Computed values

Compound  Functional  Remark  Result
Σ13 coincidence site lattice (510)[001] symmetric tilt boundary in body-centred cubic Ta  DFT (PBEsol)  the same calculation in r2SCAN missed its lab check  grain boundary energy 1.391 J/m²
(1 1 -2 11)[1-100] STGB in hcp Ru  RPBE  the same calculation in r2SCAN missed its lab check  grain boundary energy 1.934 J/m²
Σ9 (111)/(-1-15)[1-10] asymmetric tilt grain boundary in fluorite CoSi2  DFT (PBEsol)  not checked against measurements; may include another fault beside the boundary; a lower structure may exist  grain boundary energy 0.941 J/m²
Σ41 (910)[001] symmetric tilt grain boundary in bcc Mo  r2SCAN meta-GGA  this method missed its lab check; may depend on the cell's size  grain boundary energy 1.555 J/m²; excess volume per area 0.13 Å
fcc Rh symmetric tilt GB (Σ = 25, GB plane (710), tilt axis [001])  RPBE  the same calculation in r2SCAN missed its lab check  grain boundary energy 1.382 J/m²
Σ11 (441)/(-2-25)[1-10] asymmetric tilt grain boundary in bcc W  DFT (PBEsol)  the same calculation in r2SCAN missed its lab check  grain boundary energy 2.713 J/m²
Σ73 (981)[-111] symmetric tilt grain boundary in fcc Al  r2SCAN meta-GGA  this method missed its lab check; a lower structure may exist; may depend on the cell's size  grain boundary energy 0.439 J/m²; excess volume per area 0.24 Å
Σ77 (8-23)[11-2] symmetric tilt grain boundary in fcc Cu  RPBE  the same calculation in r2SCAN missed its lab check  grain boundary energy 0.658 J/m²
Σ41 (910)[001] symmetric tilt grain boundary in bcc Nb  RPBE  the same calculation in r2SCAN missed its lab check; may depend on the cell's size  grain boundary energy 0.681 J/m²
the Σ9 (114)[1-10] symmetric tilt grain boundary in CsCl-type NiAl  DFT (PBEsol)  not checked against measurements  grain boundary energy 1.042 J/m²
the Σ13 (510)[001] symmetric tilt grain boundary in CsCl-type RuAl  RPBE  not checked against measurements  grain boundary energy 1.285 J/m²
Σ3 [1-10] (11-1)/(-1-15) asymmetric tilt boundary in fcc iridium  r2SCAN meta-GGA  this method missed its lab check  grain boundary energy 1.529 J/m²; excess volume per area 0.29 Å
asymmetric 38.8° grain boundary (-8 -11 10)/(16 -5 -2) (Σ95) in L12 Al3Sc  DFT (PBEsol)  not checked against measurements  grain boundary energy 1.15 J/m²
Σ33(441)[1-10] STGB in an fcc silver bicrystal  DFT (PBEsol)  the same calculation in r2SCAN missed its lab check; a lower structure may exist; may depend on the cell's size  grain boundary energy 0.573 J/m²
the Σ17 (530)[001] symmetric tilt grain boundary in β-Sn  r2SCAN meta-GGA  this method missed its lab check; r2SCAN puts another bulk phase lower; may depend on the cell's size; the boundary is a wide layer  grain boundary energy 0.294 J/m²; excess volume per area 0.17 Å
the Σ37 (743)[-111] symmetric tilt grain boundary in CsCl-type IrAl  DFT (PBEsol)  not checked against measurements; may depend on the cell's size  grain boundary energy 1.139 J/m²